Calculated properties

WTlKSe4 (No. 11) | r2SCAN+rVV10 | E_form -0.68 eV/atom
Zn8Cu4Ti (No. 139) | DFT (r2SCAN) | E_form -0.12 eV/atom
Ag6Si2O7 (No. 4) | DFT (r2SCAN) | E_form -1.28 eV/atom
Cs3AgCa2Cl9 (P-3m1) | r2SCAN+rVV10 | E_form -2.21 eV/atom
OsAgCsCl6 (No. 5) | r2SCAN+rVV10 | E_form -1.04 eV/atom
AuSb2 (No. 63) | r2SCAN+rVV10 | E_form -0.01 eV/atom; vs measured: AuSb2 (Pa-3): formation enthalpy -19.5 kJ/mol (298 K)
HgTl4Cl4 (No. 87) | r2SCAN+rVV10 | E_form -0.96 eV/atom
Na2SeF6 (P-31m) | DFT (r2SCAN) | E_form -2.30 eV/atom